First-principles data

## orthorhombic B3 Fe2 Ni1 (space group Cmcm)
PBE results
largest spin moment on one atom: 0.748 μB

## tetragonal Ag1 C2 Mn6 Zn1 (space group P4/mmm)
HSE03 results
largest spin moment on one atom: 3.660 μB

## Cl1 Cr1 P1, two-dimensional (2D) nanosheet
r2SCAN+rVV10 results
largest spin moment on one atom: 2.721 μB

## rhombohedral As2 Fe1 Ga1 O6 (space group R3m)
PBE+rVV10L+U results
remark: not the ground state
largest spin moment on one atom: 4.276 μB

## trigonal Mn1 S2 Zn1 (space group P3m1)
PBE results
largest spin moment on one atom: 4.337 μB

## TmFe2Ge2 (space group I4/mmm)
PBEsol results
largest spin moment on one atom: 1.321 μB

## trigonal Mn1 S1 Se1 Zn1 (space group P3m1), SL with (m, n) = (2, 2)
PBE+D2 results
largest spin moment on one atom: 4.204 μB

## VTeSe, sheet, two layers, parallel, Se over Te
PBE results
largest spin moment on one atom: 0.853 μB